{"formula": "m-zirconium oxide", "case": "Si_{Zr}–C_{O} complex, charge +1, spin 1/2, on the O site with 4 Zr at a mean 2.21 Å, about C1 symmetry, nucleus: C with 1 O at 1.43 Å, 1 Si at 1.86 Å and 2 Zr at 2.38 to 2.79 Å, part of the defect and with the most spin", "xc": "DD-PBE0 on HSE06 geometries", "remark": "this charge is never the stable one", "isotropic ¹³C hyperfine coupling a [MHz]": 96.9, "axial ¹³C hyperfine coupling b (A∥ = a + 2b) [MHz]": 67.2, "net spin on the atom (in its Voronoi cell) [electrons]": 0.720}
{"formula": "OH-terminated α-cristobalite SiO2(101) bearing 4.9 single Si–OH groups per square nanometer", "case": "Zr atom (in a molecule with no bond to the surface; bonded to 4 N) of intact adsorbed Zr(NEtMe)4, areal coverage of 0.61 per square nanometer", "xc": "r2SCAN ΔSCF on r2SCAN+rVV10 geometries", "remark": "not checked against measurements; at best metastable, as a reacted form is lower; less sure for a transition metal in a compound", "core-level Zr 3d5/2 binding-energy shift (relative to Zr bonded to 4 N in gaseous Zr(NEtMe)4) [eV]": 0.31, "initial-state part of the Zr 3d5/2 shift (relative to Zr bonded to 4 N in gaseous Zr(NEtMe)4) [eV]": 0.84, "final-state (screening) part of the Zr 3d5/2 shift (relative to Zr bonded to 4 N in gaseous Zr(NEtMe)4) [eV]": -0.53}
{"formula": "osmium", "sg": "No. 194", "case": "Bi replacing Os at the I_2 fault, (0001) plane,", "xc": "r²SCAN", "remark": "not checked against measurements; the reference site may not be converged", "segregation energy (on the site nearest the fault plane, negative if bound) [eV]": -1.355}
{"formula": "bare (10-10)-oriented ruthenium surface", "case": "ordered monolayer of the amine C12H27N (R-NH2 → RNH2*, R = dodecyl), coverage 4.36 molecules nm⁻², 1 per surface cell", "xc": "rev-vdW-DF2", "remark": "not checked against measurements", "reaction energy per molecule (from the uncoated surface and the gas, negative if favourable) [eV]": -2.19, "reaction energy per area (from the uncoated surface and the gas, negative if favourable) [eV/nm²]": -9.5, "work function of the uncoated surface [eV]": 5.05}
{"formula": "reaction HfCp2Cl2* → HfCpCl2* + (Cp)* on Hf/N-terminated HfN(100)", "xc": "harmonic transition-state theory on rev-vdW-DF2", "remark": "this method missed its lab check on barriers; DFT didn't follow the whole path", "log10 of the forward rate constant in s⁻¹ (200 °C)": 11.9, "log10 of the forward rate constant in s⁻¹ (300 °C)": 11.9, "log10 of the forward rate constant in s⁻¹ (400 °C)": 11.9, "log10 of the backward rate constant in s⁻¹ (300 °C, per site at unit coverages)": -2.4, "log10 of the reaction probability per collision from the gas (300 °C)": 0.0}
{"formula": "4H-silicon carbide", "case": "C_{Si}–Al_{Si} complex, 4H polytype, charge 0, spin 1/2, on the quasi-cubic site of Si and the quasi-cubic site of Si, about C1 symmetry, nucleus: Al with 4 C at 1.95 to 2.16 Å, part of the defect, 2.16 Å from the atom with the most spin", "xc": "r2SCAN on HSE06 geometries", "remark": "the isotropic part lacks core polarization", "isotropic ²⁷Al hyperfine coupling a [MHz]": -27.8, "axial ²⁷Al hyperfine coupling b (A∥ = a + 2b) [MHz]": 8.69}
{"formula": "a-InZnO (In:Zn = 1:1)", "case": "In atom (bonded to 6 O; 3.35 Å from the defect) at an O vacancy with one H 2.2 Å away (charge -1; as H on metal; the missing O was bonded to 2 In and 1 Zn; the metals nearest to the vacant site are In at 1.6 Å, In at 1.8 Å, Zn at 2.3 Å, In at 3.2 Å and In at 3.3 Å)", "xc": "r²SCAN", "remark": "such values missed their lab check, which had only other elements; a learned potential made the glass; the structure isn't a minimum in HSE06; it may ionize in a larger cell; metals trap two of the electrons, and in HSE06 such forms are almost never as stable as charge +1", "quadrupole coupling C_Q of ¹¹⁵In [MHz]": -164, "field-gradient asymmetry η": 0.71}
{"formula": "Ce-substituted Pca2₁ HfO2, 12.5% of cation sites", "case": "film orientation (111), biaxial strain 0%, one Hf28Ce4O64 SQS, switching path: uniform, polar ↔ spacer layer swap", "xc": "r²SCAN", "remark": "not checked against measurements; another path to the same state is lower", "switching barrier [meV per formula unit]": 55.1}
{"formula": "the reaction Ta(CH3)3Cl2* → Ta(CH2)(CH3)2Cl2* + H* on Si-terminated TaSi2(10-12) precovered with 3.9 N(CH3)2 per nm²", "case": "1.53 nm² cell", "xc": "harmonic transition-state theory on RPBE//rev-vdW-DF2", "remark": "the surface itself rearranges; the layer rearranges into a higher form than its reference, and a lower one may exist; getting through the layer probably has a higher barrier; may be too fast, as any rise to the separated fragments isn't counted; the reactant is unbound in this method, so this means little", "log10 of the forward rate constant in s⁻¹ (200 °C)": -35.9, "log10 of the forward rate constant in s⁻¹ (300 °C)": -28.3, "log10 of the forward rate constant in s⁻¹ (400 °C)": -22.9}
{"formula": "bare (111)-oriented copper surface", "case": "C atom (in a molecule with no bond to the surface; bonded to H, N and C; one of 2 alike) of intact adsorbed pyrrole, areal coverage of 1.14 per square nanometer", "xc": "r2SCAN on r2SCAN+rVV10 geometries", "Bader charge of C (ground state) [e]": 0.29, "range of the initial-state C 1s shifts over the like atoms (highest less lowest) [eV]": 0.05}
{"formula": "bare (100)-oriented silicon surface with asymmetric dimers in a primitive (2×2) pattern", "case": "C atom (bonded to 3 H and Pt; C-Pt 2.05 Å) of intact adsorbed Pt(MeCp)Me3, areal coverage of 0.85 per square nanometer", "xc": "PBEsol ΔSCF on r2SCAN+rVV10 geometries", "remark": "its lab check passed, but had no case like this; partly dissociated, with a bond stretched by over 18%; at best metastable, as a reacted form is lower", "core-level C 1s binding energy (from the vacuum level of the adsorbate-free surface, calibrated to one measured line) [eV]": 288.75}
{"formula": "atomic C adsorbed on Al/Co-terminated CoAl(110) precovered with 6.6 O per nm²", "case": "0.91 nm² cell", "xc": "r2SCAN+rVV10//rev-vdW-DF2", "remark": "the same calculation in rev-vdW-DF2 missed its lab check on clean surfaces; the energy of spin polarization is rev-vdW-DF2's; the slab's lower magnetic state isn't used", "formation energy (against CH4(g) and H2(g)) [eV]": 1.46, "change in adsorption energy from the clean surface (positive if weaker) [eV]": -0.04}
{"formula": "HfSiO4", "sg": "I41/amd", "case": "Si on Hf's site next to a vacancy of O, charge +1, spin 1/2, about Cs symmetry, nucleus: Hf with 8 O at 2.10 to 2.28 Å, 3.65 Å from the atom with the most spin", "xc": "PBEsol on HSE06 geometries", "remark": "this charge is never the stable one; the isotropic part lacks core polarization", "isotropic ¹⁷⁷Hf hyperfine coupling a [MHz]": 33.0, "axial ¹⁷⁷Hf hyperfine coupling b (A∥ = a + 2b) [MHz]": 2.49}
{"formula": "transition state no. 3 for aqueous Ge-Si bond cleavage of the SiGe cluster model GeH(OH)2-SiH3 by HF2⁻ together with a NH4⁺ ion", "case": "3 further explicit waters, etchant at 1 mol/L, its parts already together, associative path; at this point: 2 H transfers", "xc": "B3LYP-D4/C-PCM", "Ge-Si distance (bond to the leaving group) [Å]": 4.242, "magnitude of the imaginary frequency [cm-1]": 692}
{"formula": "H diffusion along the Σ7 (321)[-111] symmetric tilt grain boundary in bcc Mo", "xc": "RPBE", "remark": "the same calculation in r2SCAN missed its lab check", "energy of the substitutional H above the most stable state of H there [eV]": 1.35, "energy of the interstitial H above the most stable state of H there [eV]": 0.00}
{"formula": "aqueous conversion of [Ti(C2O4)3]²⁻ (distorted octahedral, singlet, ligand bound by 6 carboxyl O) to [Ti(C2O4)3(H2O)]²⁻ (capped octahedral, singlet, ligand bound by 6 carboxyl O)", "case": "balanced by liquid water; ligand, in any protonation state: oxalate", "xc": "PBE0-D3(BJ)/SMD//B3LYP-D4 with no outer waters", "remark": "not checked against measurements", "standard Gibbs energy change at 25 °C [kJ/mol]": 37.3}
{"formula": "beta-gallia", "case": "point defect Ba_{Ga}, 1 × 10²⁰ defects per cm³ on tetrahedral gallium sites, each of charge -1, excluding scattering by free electrons and holes, mean over crystal directions", "xc": "PBEsol (partly with r2SCAN force constants) + T-matrix and Boltzmann transport", "remark": "the same calculation in r2SCAN missed its lab check on dopants that give free carriers; the defect's scattering is probably a little low", "lattice thermal conductivity at 200 K [W/(m K)]": 13.8, "lattice thermal conductivity at 400 K [W/(m K)]": 8.09, "lattice thermal conductivity at 600 K [W/(m K)]": 5.87}
{"formula": "Ni2Al3", "sg": "No. 164", "case": "vacancy-assisted manganese migration, occupying the Al lattice site, associated with a missing Al atom", "xc": "PBEsol on r2SCAN geometries", "remark": "not checked against measurements; an upper bound; activation energies built on it missed their lab check", "migration barrier (within the (001) plane) [eV]": 0.71, "upper bound on the migration barrier (in all three dimensions) [eV]": 1.05, "top of the highest hop in which the guest moves (above the lowest guest-vacancy pair) [eV]": 0.71}
{"formula": "rutile stannic oxide", "case": "point defect C_{O}, 1×10²⁰ defects per cm³ in the -1 charge state, 1 unpaired spin each, without phonon-carrier scattering, isotropic average", "xc": "HSE06 (partly with r2SCAN force constants) + T-matrix and Boltzmann transport", "remark": "the same calculation in r2SCAN missed its lab check on dopants that give free carriers; the defect's scattering is probably a little low; leaves out scattering by the defect's spin or reorientation", "lattice thermal conductivity at 300 K (free paths limited by boundaries to 20 nm) [W/(m K)]": 11.5, "lattice thermal conductivity at 300 K (free paths limited by boundaries to 100 nm) [W/(m K)]": 21.7, "lattice thermal conductivity at 300 K (free paths limited by boundaries to 1000 nm) [W/(m K)]": 34.4}
{"formula": "reaction Cu(CH3N(CH3)CH2C(CH3)O)(dmap)* → Cu(dmap)* + CH3N(CH3)CH2C(CH3)O* on Al/Cu-terminated η2-CuAl(001) (axes b < c < a)", "case": "dmap: 1-dimethylamino-2-propoxide", "xc": "r2SCAN+rVV10//rev-vdW-DF2", "remark": "this method puts whole depositions too far uphill", "reaction energy (each species adsorbed separately) [eV]": -1.03}
{"formula": "a-InGaO (In:Ga = 1:5)", "case": "O atom (bonded to 3 Ga; 3.08 Å from the defect) at interstitial H (charge -1; as a hydroxyl; nearest metals Ga at 2.2 Å, Ga at 2.4 Å, In at 2.7 Å, In at 3.0 Å and Ga at 3.2 Å)", "xc": "LAK on r2SCAN geometries", "remark": "such values missed their lab check; a learned potential made the glass; metals trap two of the electrons, and in HSE06 such forms are almost never as stable as charge +1; includes a lasting rearrangement of the glass", "quadrupole coupling C_Q of ¹⁷O [MHz]": 5.90}
{"formula": "fluorinated wurtzite ZnO(10-10), with 11.9 F per nm²", "case": "ligand transfer F* + Al(CH3)2(OCH3) → OCH3* + AlF(CH3)2, which hands OCH3 to a top Zn atom (originally bonded to 4 F and 1 O), 1.34 nm² cell", "xc": "rev-vdW-DF2//r2SCAN+rVV10", "remark": "r2SCAN+rVV10 missed its lab check on barriers; a higher saddle may lie on the way; a lower path may exist; other bonds change too; the surface is metastable, as it has a lower form", "reverse barrier (from the adsorbed products) [eV]": 1.61, "overall barrier (largest rise from any state to a later one, desorption included) [eV]": 1.64}
{"formula": "hydroxylated hexagonal La2O3(0001), with 10.0 OH per nm²", "case": "Cl atom (in Cl3Ti; bonded to Ti) of the adsorbed product of the step O-H* + TiCl4 → O-TiCl3* + HCl, coverage 0.83 per nm²", "xc": "r2SCAN ΔSCF on r2SCAN+rVV10 geometries", "remark": "not checked against measurements; one of several forms of this termination; the surface is metastable, as it has a lower form; the product may have lower forms; a little less sure, as it converged slowly", "core-level Cl 2p3/2 binding-energy shift (relative to Cl bonded to Ti in gaseous TiCl4) [eV]": -4.41, "final-state (screening) part of the Cl 2p3/2 shift (relative to Cl bonded to Ti in gaseous TiCl4) [eV]": -0.94}
{"formula": "oxygen vacancy with incorporated hydrogen near the interface between amorphous La2O3 and the amorphous HfO2 beneath it", "case": "0.5 Å from interface 1 on the amorphous HfO2 side", "xc": "HISS", "remark": "one site in one model; a metastable level in HSE06; the passivant doesn't stay bonded at the defect; includes a wider rearrangement of the stack; the same calculation in HSE06 missed its lab check", "transition level above valence band of amorphous La2O3 (+3/+2) [eV]": 4.29, "transition level above valence band of amorphous La2O3 (+2/+1) [eV]": 2.00}